First-principles data

Task: estimate the RPBE ΔSCF on r²SCAN+rVV10 geometries result for a surface Ta atom (bonded to 5 N, and to Cl of the adsorbate; 0.7 Å below the adsorbate-free surface's top heavy atom) beside intact adsorbed SiMe3Cl on clean c-TaN(100) with a distorted structure (coverage 0.65 per nm²) (remark: its lab check passed, but had no case like this; the thin slab distorts; the surface is metastable, as it has a lower form; the slab is probably too thin, so it may be 0.4 eV off; at best metastable, as a reacted form is lower).
Answer: Ta 4f7/2 BE shift from the substrate signal -0.08 eV